| Formula | Space group | Case | Method | Remark | Result |
|---|---|---|---|---|---|
| ScGaAl2N4 | Pm | +4.5% biaxial strain in the (010) plane, other dimensions held | r²SCAN | doubtful | hole mass (harmonic mean over directions) 1.351 m_e |
| Li2BiSbO4 | Pmma | - | mBJ | - | hole mass (harmonic mean over directions) 0.580 m_e |
| LaF3 | Pnma | -0.5% [100] uniaxial strain | PBE | doubtful | hole mass (harmonic mean over directions) 7.602 m_e |
| LaYO3 | P3m1 | (0001) plane strained biaxially by +2.4%, remaining dimensions unchanged | PBE | doubtful | hole mass (harmonic mean over directions) 1.274 m_e |
| ZrSiC2 | P63mc | - | PBEsol | - | hole mass (harmonic mean over directions) 0.640 m_e |
| Sr2TiSnO6 | P4/m | - | PBEsol | - | hole mass (harmonic mean over directions) 1.078 m_e |
| InGaAlN3 | Imm2 | under biaxial strain of +2.4% in the (001) plane | PBEsol | - | hole mass (harmonic mean over directions) 0.364 m_e; energy relative to the unstrained cell 8.676 meV/atom; mean in-plane stress, positive in tension 4.611 GPa |
| Ag2AlGaTe4 | I-4 | - | r²SCAN | - | hole mass (harmonic mean over directions) 0.246 m_e |